DFT results

Q: What does transition-state theory on rev-vdW-DF2//r2SCAN+rVV10 (no better than guessing on published processes) give for the initial uptake of bis(ethylbenzene)molybdenum after the inhibitor 3-hexyne (100 Pa; a full layer wherever it stays) on bare W(110) versus amorphous Si3N4 with 4.3 NH2 and 4.3 NH per nm² (p_precursor = 10 Pa) (remark: this method missed its lab check on sticking probabilities; first steps on ideal surfaces, not a film's selectivity; one patch of a glass that a learned potential made; the slab has a lower form; this approach missed its lab check on selectivity; uptake on Si3N4 is rough; uptake on W(110) is rough)?
A: The log10 of the relative uptake rate on W(110) versus Si3N4 at 150 °C is -0.1, the log10 of the relative uptake rate on W(110) versus Si3N4 at 250 °C is -0.1 and the log10 of the relative uptake rate on W(110) versus Si3N4 at 350 °C is -0.1.